r2SCAN+rVV10 gives the etch step (*C)2(*CH)CH + H(g) → (*C)(*CH)CH2 + *C• (H• breaking the C-C back bond) on diamond(100)-(2×1):H, one H on each dimer atom (1.01 nm² cell) a zero-point correction to the activation barrier from the adsorbed state of 0.07 eV, a ZPVE correction to the saddle-point energy relative to isolated reactants of 0.08 eV, a zero-point correction to the adsorption energy before reaction of 0.01 eV and a zero-point energy correction to the reaction energy, from separated reactants to product of 0.28 eV.
DFT-HSE06 predicts that polar orthorhombic (Pca21) HfO2 with Ba on 3.12% of the cation sites and Ta on 6.25% of the cation sites (stress-free, one quasi-random Hf29Ta2BaO64 cell) (remark: not checked against measurements) has a BH of 203 GPa and a shear modulus (Voigt–Reuss–Hill average) of 109 GPa.
optB88-vdW//rev-vdW-DF2 gives the reaction Ni(dmap)2* → Ni(CH3N(CH3)CH2C(CH3)O)(dmap)* + H* on Ni(111) (dmap: 1-dimethylamino-2-propoxide) (remark: the same calculation in rev-vdW-DF2 missed its lab check) a transition-state energy relative to the adsorbed reactant of 0.86 eV and an Ea,app (from the gas-phase reactant) of -1.66 eV.
HSE06 on r2SCAN+rVV10 geometries gives polar Pca2₁ orthorhombic ZrO2 ((011) film at 0% biaxial strain, lowest unconstrained path found for polarization reversal in 32 formula units) (remark: not checked against measurements) a polarization switching barrier of 42.0 meV per formula unit.
DFT-r2SCAN gives an O atom (bonded to 3 Ga and 1 Zn; 3.94 Å from the defect) at interstitial H (charge -1; as a hydroxyl; nearest metals Ga at 2.3 Å, Ga at 2.5 Å, Ga at 2.5 Å, Ga at 2.9 Å and In at 3.3 Å) in amorphous indium gallium zinc oxide with an atomic ratio of In:Ga:Zn = 1:4:1 (remark: not checked against measurements; a learned potential made the glass; metals trap two of the electrons, and in HSE06 such forms are almost never as stable as charge +1; includes a lasting rearrangement of the glass; without the cell's charged background, about 0.2 eV higher per unit of positive charge; with the core hole its sign may differ) an initial-state O 1s core-level shift (CLS) from the mean O binding energy in the defect-free film of 0.36 eV and an initial-state O 1s core-level binding energy shift relative to the same atom in the defect-free structure of -0.03 eV.
RPBE predicts that F/Au(100) (single adatom) (remark: the same calculation in r2SCAN+rVV10 missed its lab check on barriers) has a lowest hopping diffusion barrier of 0.154 eV.
PBEsol on r2SCAN+rVV10 geometries gives an isolated slab of 10 cation layers cleaved from bulk rutile TiO2 (P42/mnm) along the (001) plane (2×2 cell, with 4 HF taken up on each face per 84 Å² cell) (remark: not checked against measurements; these methods wrongly put other TiO2 phases below rutile) an excess energy over bulk rutile (space group P42/mnm) and isolated HF at 0 K of -12.1 meV per cation.
DFT-HSE06 predicts that Mo on Ge's site in rutile GeO2 (space group P42/mnm) (charge 0, spin 1, about D2h symmetry, nucleus: O with 2 Ge at 1.86 to 1.88 Å and 1 Mo at 1.99 Å, 1.99 Å from the atom with the most spin, mean of 4 alike) has an a_iso(¹⁷O) of 1.69 MHz, an A_dip(¹⁷O) (A∥ = A_iso + 2A_dip) of -2.30 MHz, an eQV_zz/h at the ¹⁷O nucleus of 5.83 MHz, an asymmetry parameter of the electric-field-gradient (EFG) tensor of 0.85, a local spin population from Voronoi analysis of 0.066 electrons and a local p-channel spin population (PAW-sphere projection) of 0.018 electrons.